First-principles data

When MnNi4Ga3 in P4/mmm is calculated with r2SCAN, the density is 8.64 g/cm³, the energy above competing phases is 32 meV/atom, the cohesive energy is 4.16 eV/atom and the states at Fermi level is 0.48 per eV per atom.

When intermetallic Ti2ZnAl in P4/mmm is calculated with r2SCAN, the formation energy is -0.36 eV/atom.

We ran r2SCAN on TaNbO4 in I41 and found that its shear modulus is 92 GPa and its Young's modulus is 244 GPa.

When niobium phosphide (Nb3P) in I-4 is calculated with r2SCAN+DMFT at 600 K with a fixed double counting, paramagnetic, the paramagnet's gap by DMFT is 0.0 eV, the mass enhancement by DMFT is 1.09, the electronic heat capacity coefficient γ by DMFT, per formula unit is 6.6 mJ/(mol K²), the largest instantaneous local moment along one axis by DMFT is 1.72 μB and the paramagnet's largest lasting local moment along one axis by DMFT is 0.08 μB. When Nb3P (Ti3P type (tP32), P42/n) is measured, the band gap is 0 eV (a metal, no gap).